{"formula": "La₂N₄O₃Si₃", "sg": "P4̄2₁m, #113", "case": "(100) face, 7.8 Å film", "xc": "PBEsol", "electron affinity [eV]": 2.2}
{"formula": "delafossite YCuO2", "sg": "R-3m", "case": "(11-20) surface, 3.5 Å film", "xc": "PBEsol", "electron affinity [eV]": 2.3}
{"formula": "Cu2O", "sg": "Pn-3m", "case": "(111) surface, 10.0 Å film", "observed": "Cu2O (cuprite, Pn-3m): electron affinity = 3.1 eV (300 K, approximate)", "xc": "PBE", "electron affinity [eV]": 4.3}
{"formula": "Ga3Sb2P", "sg": "Imm2", "case": "(010) surface, 6.2 Å film", "xc": "PBE+D3(BJ)", "electron affinity [eV]": 4.7}